First-principles data

KMnFeAs2 (Cmme), (110) surface, 9.7 Å film / PBEsol / specific surface energy 1.05 J m⁻²